Simulation summary

At the band alignment (HSE06, as a correction to r2SCAN) level, the (100) surface of Lu2SiO5 [C2/c] shows a HSE06 conduction band offset relative to InP of 3.07 eV, a HSE06 valence band offset (hole barrier) from InP of 1.66 eV and a limiting band-offset barrier for carriers from InP at the most stable face (HSE06) of 1.66 eV.